crystal & space group & case & method & isotropic ¹³C hyperfine coupling a [MHz] & axial ¹³C hyperfine coupling b (A∥ = a + 2b) [MHz] & net spin on the atom (in its Voronoi cell) [electrons] \\
\hline
cubic diamond (C) & - & substitutional Be impurity adjacent to a substitutional N impurity, charge +1, spin 1, about C3v symmetry, nucleus: C with 4 C at 1.53 to 1.55 Å, 2.42 Å from the atom with the most spin, mean of 3 alike & DD-PBE0 on HSE06 geometries & 5.40 & 2.16 & 0.030 \\
4H-SiC & P63mc & vanadium (V, which isn't a vacancy) on Si's site next to interstitial C, 4H polytype, charge +2, spin 1/2, on the quasi-cubic site of Si, about Cs symmetry, nucleus: C with 3 Si at 1.86 to 1.91 Å and 1 V at 1.89 Å, 1.89 Å from the atom with the most spin, mean of 2 alike & PBEsol on HSE06 geometries & 0.55 & 4.59 & 0.041 \\